First-principles data

Crystal, Space group, Theory, Result, expt.
hexagonal ordered NbSe0.25S0.75, P-6m2, r2SCAN meta-GGA, density 7.02 g/cm3; formation energy ΔEcp relative to the most competing phases 129 meV/atom; atomization energy per atom 5.61 eV atom⁻¹; total DOS at the Fermi energy 0.69 per eV per atom, -
orthorhombic Li2PdH3, Cmcm, r2SCAN meta-GGA, density 4.25 g/cm3; formation energy ΔEcp relative to the most competing phases 19 meV/atom; atomization energy per atom 2.77 eV atom⁻¹; total DOS at the Fermi energy 0.12 per eV per atom, -
orthorhombic Ti3AlO, Cmcm, r2SCAN meta-GGA, density 4.52 g/cm3; formation energy ΔEcp relative to the most competing phases 2 meV/atom; atomization energy per atom 5.48 eV atom⁻¹; total DOS at the Fermi energy 0.57 per eV per atom, -
hexagonal ordered Ga0.5Al0.5P, P63mc, r2SCAN meta-GGA, density 3.23 g/cm3; formation energy ΔEcp relative to the most competing phases 5 meV/atom; atomization energy per atom 3.93 eV atom⁻¹, -
orthorhombic AlSb, Pnnm, r2SCAN+rVV10, density 4.15 g/cm3; atomization energy per atom 3.42 eV atom⁻¹, "AlSb (F-43m): density = 4.26 g/cm³ (300 K), cohesive energy = 3.6 eV per atom (enthalpy of atomisation)"
trigonal Tl2SrPbSi2Te6, P-31c, r2SCAN+rVV10, density 5.89 g/cm3; formation energy ΔEcp relative to the most competing phases 15 meV/atom; atomization energy per atom 3.42 eV atom⁻¹, -
trigonal CdZrTe2I2, P-3m1, r2SCAN+D4, density 5.77 g/cm3; formation energy ΔEcp relative to the most competing phases 26 meV/atom, -
tetragonal ZnB2S4, I-4, r2SCAN+rVV10, density 3.29 g/cm3; formation energy ΔEcp relative to the most competing phases 7 meV/atom; atomization energy per atom 4.39 eV atom⁻¹, -
Y16Cu2P8S7, P-3m1, r2SCAN meta-GGA, density 4.66 g/cm3; formation energy ΔEcp relative to the most competing phases 15 meV/atom; atomization energy per atom 5.62 eV atom⁻¹; total DOS at the Fermi energy 0.32 per eV per atom, -
hexagonal PaC, P63/mmc, r2SCAN meta-GGA, density 12.53 g/cm3; formation energy ΔEcp relative to the most competing phases 50 meV/atom; atomization energy per atom 7.52 eV atom⁻¹; total DOS at the Fermi energy 0.71 per eV per atom, -
monoclinic Sb2SiO5, C2/c, r2SCAN+rVV10, density 5.33 g/cm3; atomization energy per atom 5.11 eV atom⁻¹, -
tetragonal Sc2PdAu3, P4mm, r2SCAN meta-GGA, density 12.14 g/cm3; formation energy ΔEcp relative to the most competing phases 7 meV/atom; atomization energy per atom 4.61 eV atom⁻¹; total DOS at the Fermi energy 0.43 per eV per atom, -
monoclinic Mg3WO6, P21/c, r2SCAN+U, density 5.73 g/cm3; formation energy ΔEcp relative to the most competing phases 63 meV/atom, -
rhombohedral MgBe3B2N2, R3m, r2SCAN meta-GGA, density 2.68 g/cm3; formation energy ΔEcp relative to the most competing phases 46 meV/atom; atomization energy per atom 5.17 eV atom⁻¹; total DOS at the Fermi energy 0.04 per eV per atom, -
Ba8Zr7TiO24, Pm-3m, r2SCAN meta-GGA, density 6.17 g/cm3; formation energy ΔEcp relative to the most competing phases 6 meV/atom; atomization energy per atom 6.79 eV atom⁻¹, -
orthorhombic Na3C4S, Immm, r2SCAN meta-GGA, density 2.03 g/cm3; formation energy ΔEcp relative to the most competing phases 59 meV/atom; atomization energy per atom 5.00 eV atom⁻¹; total DOS at the Fermi energy 0.19 per eV per atom, -